Q: What does rVV10 give for fluorite zirconium(IV) oxide?
A: The a is 5.145 Å.
In experiments on it, a = 5.08 Å (fluorite).